Computed values

Task: estimate the r²SCAN result for the (100) surface of Pt4Cu3Sn (I4/mmm) (4.0 Å film).
Answer: work function φ 4.98 eV

Q: What does GGA-PBEsol give for a (11-20) thin film of Ru₂Co₂NiAl₅ (ca. 8 Å thick, in the ordered crystal's own setting, outermost Al sites occupied by Cu)?
A: The work function φ is 4.94 eV.

Task: estimate the HSE06 result for a (100)-oriented surface of tetragonal BaPtGa₃ (I4mm, tetragonal) (11.2 Å thick film).
Answer: work function φ 3.53 eV

Task: estimate the AM05 result for P substituting for S (site 1 of 3) in a sheet of ZrSnTeS3 (1 in 18) (remark: doubtful).
Answer: work function φ 5.65 eV